Calculated properties

YSe2 in #2
functional: SevenNet-0+D3(BJ) (machine-learned potential)
remark: doubtful: it relaxed to a cell whose proportions differ from the given one's by over 8%
bulk modulus K: 56 GPa